Simulation summary

GGA-PBEsol run on MgCaBaTe3 in Cmcm finished: theoretical smallest direct gap = 1.463 eV
HISS run on BiLaCa2O6 in R-3 finished: theoretical smallest direct gap = 5.375 eV, shear modulus (Hill average) = 64.32 GPa, Young's modulus (Hill average) = 164.8 GPa, elastic constant C11 = 235.7 GPa, elastic constant C12 = 102.4 GPa, elastic constant C13 = 71.93 GPa
evGW0@PBEsol run on ZnCd2CaSe4 in R3m, P = 2 GPa finished: theoretical smallest direct gap = 1.852 eV
HSE06 hybrid DFT run on CaGa2SiN4 in I-42m finished: theoretical smallest direct gap = 3.470 eV